According to r2SCAN+rVV10, an isolated HfO2(101) slab of 6 cation layers cleaved from the bulk polar orthorhombic Pmn21 phase (indexed on a 3.4 × 5.1 × 3.8 Å cell, 1×2 cell, with 1 × (O²⁻ added on the positive face and O²⁻ taken off on the negative face) per 52 Å² cell) (remark: not checked against measurements; includes the effect of the field from its faces' net charge; it may have no barrier to the lower form; only metastable) has a half the slab's total excess 2D stress along the 5.09 Å lattice vector (tensile positive) of 0.55 N/m, an excess in-plane normal force per unit width per face perpendicular to the 5.09 Å cell edge (positive in tension) of 3.82 N/m and a magnitude of the shear component of the excess stress per face along the 5.09 Å axis of 0.31 N/m.